Calculated properties

MACE-MPA-0 (machine-learned potential) run on GaAlN2 in Cm finished: ΔE_f = -1.00 eV atom⁻¹
PBE+U run on As2NiO4 in P42/mbc finished: ΔE_f = -1.55 eV atom⁻¹
DFT (PBE) run on CsK4 in C2/m finished: ΔE_f = 0.01 eV atom⁻¹
DFT (PBEsol) run on HfWO4 in Pc (remark: doubtful: it includes the strain energy of another functional's geometry) finished: ΔE_f = -2.57 eV atom⁻¹
DFT (PBE) run on H9ReSr in P63/mmc finished: ΔE_f = -0.25 eV atom⁻¹
DFT (PBEsol) run on As3Ga2In4Sb3 in Cm (remark: doubtful: it includes the strain energy of another functional's geometry) finished: ΔE_f = -0.12 eV atom⁻¹
DFT (PBEsol) run on ordered Ba0.5Sr0.5Ga2Te4 in C2 finished: ΔE_f = -0.73 eV atom⁻¹
DFT (r2SCAN) run on AgAuIn3 in C2 finished: ΔE_f = -0.10 eV atom⁻¹
DFT (PBE) run on ordered BaZr0.5Ti0.5O3 in Amm2 finished: ΔE_f = -3.18 eV atom⁻¹
DFT (PBE) run on N6TiZr5 in P-3m1 finished: ΔE_f = -1.74 eV atom⁻¹
PET-MAD-S 1.6 (machine-learned potential) run on ordered Cd0.25Zn0.75S0.5Te0.5 in Amm2, atomic ordering with Ima2 symmetry finished: ΔE_f = -0.71 eV atom⁻¹
MACE-MPA-0 (machine-learned potential) run on Mo2SeTe3 in P3m1 (remark: doubtful: it includes the strain energy of another functional's geometry) finished: ΔE_f = -0.35 eV atom⁻¹
DFT (r2SCAN) run on Al3NSb2 in P3m1 finished: ΔE_f = -0.08 eV atom⁻¹
DFT (PBEsol) run on CKPTi2 in P4mm finished: ΔE_f = -0.44 eV atom⁻¹
rev-vdW-DF2 run on BN2Sc in P3m1 finished: ΔE_f = -0.68 eV atom⁻¹
PBE+D3(BJ) run on HfNb2S8Sn in P3m1 finished: ΔE_f = -1.09 eV atom⁻¹
DFT (PBEsol) run on CuPt in Pm-3m finished: ΔE_f = -0.08 eV atom⁻¹
TPSS run on GeSiTaTi in Pmmm (remark: doubtful: it includes the strain energy of another functional's geometry) finished: ΔE_f = -0.39 eV atom⁻¹
PET-OMat-S (machine-learned potential) run on CdGeLa in P-6m2 finished: ΔE_f = -0.53 eV atom⁻¹
DFT (PBE) run on Ag9InSn2 in P2 (remark: doubtful: it includes the strain energy of another functional's geometry) finished: ΔE_f = 0.01 eV atom⁻¹
optB88-vdW run on Cr2Au in I4/mmm (remark: doubtful: it includes the strain energy of another functional's geometry) finished: ΔE_f = 0.30 eV atom⁻¹
PBE+U run on Ga2GdPd9 in I41/amd finished: ΔE_f = -0.54 eV atom⁻¹
revTPSS run on ordered W0.5Mo0.5S3 in P4/mmm (remark: doubtful: it includes the strain energy of another functional's geometry) finished: ΔE_f = 0.07 eV atom⁻¹
PET-OMAD-S (machine-learned potential) run on PbZrSe3 in R3m (remark: doubtful: it includes the strain energy of another functional's geometry) finished: ΔE_f = -0.92 eV atom⁻¹